Task: estimate the BEEF-vdW result for a Sb_Sn center (site 3 of 3) in ScMn6Sn6 (No. 191) (1/18 substitution) (remark: doubtful: it includes the strain energy of another functional's geometry).
Answer: energy of substitution -0.3 eV

Task: estimate the GGA-PBEsol result for a (001)-oriented NdCoGe2 surface (No. 63) (film 4.1 angstroms in thickness).
Answer: surface energy 1.3 J/m^2

Task: estimate the HSE06 hybrid DFT result for the (11-20) surface of FeIr2 (P-3m1) (6.7 Å film).
Answer: magnetization M 1.4 μB/atom

Q: What does r2SCAN meta-GGA give for a (10-10)-oriented SrSn2Se3 surface (No. 164) (film 7.4 angstroms in thickness)?
A: The conduction band minimum below the vacuum level is 4.3 eV.

Q: What does MACE-MPA-0 (machine-learned potential) give for CaAu2GaAl (No. 129)?
A: The lowest ω_opt(Γ) (< 0 if imaginary) is 34.25 cm⁻¹.

Q: What does GGA-PBEsol give for a (100)-oriented UCuSb2 surface (No. 129) (film 8.6 angstroms in thickness)?
A: The average nearest-neighbor distance is 2.797 Å, the slab thickness between the outermost nuclei is 6.721 Å and the smallest interatomic separation is 2.548 Å.

Task: estimate the GGA-PBEsol result for a (110)-oriented RuNi4Al5 surface (No. 123) (film 8.3 angstroms in thickness).
Answer: surface energy 1.9 J/m^2

Task: estimate the GAM result for a Vac_O^× center (site 2 of 4) in ZnV2O4 (No. 160) (28-atom supercell).
Answer: theoretical HOMO-LUMO gap 0.000 eV